Simulation summary

At the rev-vdW-DF2 level, the reaction CH2C(CH)O* + O* → CH2C(C)O* + OH* on Ru(10-11) (remark: not checked against measurements) shows a reaction energy (each species adsorbed separately) of 0.10 eV. According to RPBE//rev-vdW-DF2, the reaction of adsorbed MoF₆ with adsorbed SiH₃ to form adsorbed MoF₅ and SiH₃F on Mo(110) (remark: this method puts whole depositions too far uphill; an adsorbed state has a lower form, perhaps behind a barrier) has a reaction energy (each species adsorbed separately) of -1.93 eV.